## baddeleyite (O2Zr), Si_{Zr}–Ga_{Zr} pair, charge 0, spin 1/2, about C1 symmetry, nucleus: O with 1 Si at 1.64 Å, 1 Ga at 2.04 Å and 1 Zr at 2.19 Å, 4.25 Å from the atom with the most spin
r²SCAN on HSE06 geometries results
remark: a lower, rearranged state exists; in a test radical the isotropic part was over 25% off the all-electron value
isotropic ¹⁷O hyperfine coupling a: -5.11 MHz
axial ¹⁷O hyperfine coupling b (A∥ = a + 2b): -4.82 MHz

## baddeleyite-type HfO2, Cu_{i}–Zr_{Hf} pair, charge 0, spin 1/2, about C1 symmetry, nucleus: O with 1 Cu at 1.95 Å and 3 Hf at 2.11 to 2.17 Å, 4.03 Å from the atom with the most spin
DFT-HSE06 results
remark: this charge is never the stable one
isotropic ¹⁷O hyperfine coupling a: -24.4 MHz
axial ¹⁷O hyperfine coupling b (A∥ = a + 2b): -9.21 MHz
quadrupole coupling eQVzz/h of ¹⁷O: -1.95 MHz
field-gradient asymmetry η: 0.59
net spin on the atom (in its Voronoi cell): 0.056 electrons
net s spin on the atom (in its PAW sphere): 0.003 electrons

## ordered Hf0.5Zr0.5O2 (space group Pc, No. 7), Y_{Hf}–Ta_{Hf} pair, polar orthorhombic phase, Hf and Zr in alternate (001) planes, charge +1, spin 1/2, about C1 symmetry, nucleus: O with 2 Hf at 2.12 to 2.21 Å, 1 Zr at 2.28 Å and 1 O at 2.33 Å, with the most spin
PBEsol on HSE06 geometries results
remark: a lower, rearranged state exists
isotropic ¹⁷O hyperfine coupling a: -28.9 MHz
axial ¹⁷O hyperfine coupling b (A∥ = a + 2b): -66.4 MHz
quadrupole coupling eQVzz/h of ¹⁷O: -6.05 MHz
net spin on the atom (in its Voronoi cell): 0.433 electrons

## monoclinic Ga2O3, Hf_{Ga}–Be_{Ga} pair, charge +1, spin 1/2, on the Ga site with 4 O at a mean 1.84 Å and the Ga site with 6 O at a mean 2.00 Å, about C1 symmetry, nucleus: O with 1 Be at 1.61 Å and 2 Ga at 1.83 to 1.95 Å, 2.67 Å from the atom with the most spin
r²SCAN on HSE06 geometries results
remark: in a test radical the isotropic part was over 25% off the all-electron value
isotropic ¹⁷O hyperfine coupling a: -4.67 MHz
axial ¹⁷O hyperfine coupling b (A∥ = a + 2b): -6.46 MHz

## alpha-Al2O3, point defect Au_{Al}, charge -1, spin 1/2, about C1 symmetry, nucleus: O with 3 Al at 1.80 to 1.94 Å and 1 Au at 2.05 Å, 2.05 Å from the atom with the most spin
DD-PBE0 on HSE06 geometries results
isotropic ¹⁷O hyperfine coupling a: -50.8 MHz
axial ¹⁷O hyperfine coupling b (A∥ = a + 2b): -20.5 MHz
net spin on the atom (in its Voronoi cell): 0.111 electrons

## zinc oxide ZnO, point defect Te_{O}, charge +1, spin 1/2, about C1 symmetry, nucleus: O with 4 Zn at 1.94 to 2.00 Å, 3.21 Å from the atom with the most spin
PBEsol on HSE06 geometries results
isotropic ¹⁷O hyperfine coupling a: -11.7 MHz
axial ¹⁷O hyperfine coupling b (A∥ = a + 2b): -9.07 MHz
quadrupole coupling eQVzz/h of ¹⁷O: -1.60 MHz
net spin on the atom (in its Voronoi cell): 0.057 electrons

## zircon-type HfO4Si, H_{i}–F_{O} pair, charge +1, spin 1/2, about C1 symmetry, nucleus: O with 1 Si at 1.64 Å and 2 Hf at 2.14 to 2.27 Å, 2.19 Å from the atom with the most spin
DFT-HSE06 results
remark: this charge is never the stable one
isotropic ¹⁷O hyperfine coupling a: -24.7 MHz
axial ¹⁷O hyperfine coupling b (A∥ = a + 2b): -7.68 MHz
net spin on the atom (in its Voronoi cell): 0.042 electrons
net s spin on the atom (in its PAW sphere): 0.003 electrons
net p spin on the atom (in its PAW sphere): 0.035 electrons

## magnesium oxide MgO, N_{O}–Li_{Mg} pair, charge +1, spin 1/2, about C1 symmetry, nucleus: O with 6 Mg at 2.09 to 2.16 Å, 2.77 Å from the atom with the most spin
r²SCAN on HSE06 geometries results
remark: this charge is never the stable one; in a test radical the isotropic part was over 25% off the all-electron value
isotropic ¹⁷O hyperfine coupling a: -3.43 MHz
axial ¹⁷O hyperfine coupling b (A∥ = a + 2b): -3.95 MHz